crystal; space group; theory; reflectance (450 nm) [%]; reflectance (550 nm) [%]; reflectance (633 nm) [%]; reflectance (650 nm) [%]
hexagonal Hf2V3Ge; P63/mmc, hexagonal; DFT (r2SCAN); 50; 51; 54; 55
rhombohedral SrNi6Ga12; R-3m, rhombohedral; DFT (r2SCAN); 58; 58; 62; 63
orthorhombic Cu3Au3Al2; Pmmm, orthorhombic; DFT (r2SCAN); 53; 55; 63; 66
La4AsTeSe2; P2/m; r²SCAN+rVV10; 22; 19; 11; 10
orthorhombic La2IrAgZn4; Amm2, orthorhombic; DFT (r2SCAN); 53; 56; 58; 58
tetragonal Ca2AuIn8; P4/mmm, tetragonal; DFT (r2SCAN); 74; 75; 78; 78
orthorhombic LaIr2Zn5; Immm, orthorhombic; DFT (r2SCAN); 56; 62; 67; 68
rhombohedral La3Pt8Ge; R3m, rhombohedral; DFT (r2SCAN); 52; 54; 52; 52